Simulation summary

## monoclinic zirconium dioxide in P2_1/c, no. 14, substitutional molybdenum on the zirconium site, most stable geometry for each charge state
HSE06 results
remark: the supercell may bias an open shell's anisotropy; not checked against measurements
change in formation energy at a hydrostatic volume change of -1.5% (charge 0): -66 meV
change in formation energy at a hydrostatic volume change of +1.5% (charge 0): 72 meV
change in formation energy at -2% biaxial strain in the (001) plane (charge 0): -117 meV
change in formation energy at +2% biaxial strain in the (001) plane (charge 0): 85 meV
change in formation energy at -1% strain under uniaxial stress along [100] (charge 0): -10 meV
change in formation energy at +1% strain under uniaxial stress along [100] (charge 0): 12 meV

## complex of one oxygen vacancy and 2 fluorine atoms near the interface of orthorhombic-phase Hf0.5Zr0.5O2(100) on amorphous SiO2, offset 0.7 Å from interface no. 1 toward the interior of the orthorhombic Hf0.5Zr0.5O2
r2SCAN results
remark: one site in one model; a lower state of another sort isn't counted; not checked against measurements
binding energy (positive if bound) relative to 2 separate atoms of interstitial F 3.5 Å into the orthorhombic Hf0.5Zr0.5O2 (Fermi level at the VBM of orthorhombic Hf0.5Zr0.5O2): 3.00 eV
binding energy (positive if bound) relative to 2 separate atoms of interstitial F 3.5 Å into the orthorhombic Hf0.5Zr0.5O2 (Fermi level at mid-gap of orthorhombic Hf0.5Zr0.5O2): 3.00 eV

## orthorhombic dinickel silicide (Ni2Si) in Pnma, no. 62, Co2Si-type cell with c > a > b, [100] shear loading on (010), otherwise stress-free
RPBE results
true shear stress (at 21% shear strain): 5.86 GPa
true shear stress (at 24.5% shear strain): 5.10 GPa

## amorphous GeS2, one triplet O2 molecule, at one cell's bottleneck, centred 2.51 Å from the nearest atom of the undisturbed glass, closest contact O to S 3.06 Å
r2SCAN on r2SCAN+rVV10 geometries results
remark: not checked against measurements; a learned potential made the glass; the search can miss sites where the gas takes an electron or reacts
barrier to permeation (highest point of the easiest path through the glass, relative to the free gas): 0.51 eV
barrier to diffusion (highest point of the easiest path through the glass, relative to the lowest site): 0.48 eV

## a-InGaO (In:Ga = 3:1), O atom (neighbours Ga at 1.93 Å (which has 5 O), In at 2.12 Å (6 O), In at 2.16 Å (6 O), In at 2.33 Å (5 O); 2.7 Å from the defect) at an O vacancy holding one H (charge +1; as H on metal; the missing O was bonded to 3 In and 1 Ga; nearest metals In at 2.1 Å, Ga at 2.2 Å, In at 2.2 Å, In at 2.5 Å and In at 3.4 Å)
LAK on r2SCAN geometries results
remark: such values missed their lab check; a learned potential made the glass
quadrupole coupling C_Q of ¹⁷O: 1.78 MHz
field-gradient asymmetry η: 0.18

## P42/nmc-phase ZrO2 containing Al on 12.5% of cation sites and compensating vacancies on 3.12% of O sites, with the dopants grouped on neighbouring sites, no external stress, supercell composition Zr28Al4O62
r2SCAN+rVV10 results
remark: not checked against measurements
Hill bulk modulus: 176 GPa
Hill shear modulus: 53 GPa

## polar orthorhombic (space group No. 29) HfO2 co-substituted with Al (3.12% of cation sites) and Sc (3.12% of cation sites) plus compensating O-site vacancies (1.56% of O sites), unstressed, one Hf30AlScO63 special quasi-random structure, single-domain, long axis labelled 1, positive 3 along the polarization relative to the fluorite parent phase
PBEsol results
remark: not checked against measurements
elastic constant C11: 361 GPa
elastic constant C22: 380 GPa
elastic constant C33: 363 GPa
elastic constant C23: 125 GPa
elastic constant C13: 109 GPa
elastic constant C12: 143 GPa

## a-InZnO (In:Zn = 2:1), O atom (bonded to 2 In and 2 Zn; 3.79 Å from the defect) at an O vacancy (charge 0; the missing O was bonded to 3 In and 1 Zn; nearest metals Zn at 1.8 Å, In at 1.8 Å, In at 2.5 Å, In at 2.7 Å and Zn at 3.8 Å)
LAK on r2SCAN geometries results
remark: such values missed their lab check; a learned potential made the glass
quadrupole coupling C_Q of ¹⁷O: -3.13 MHz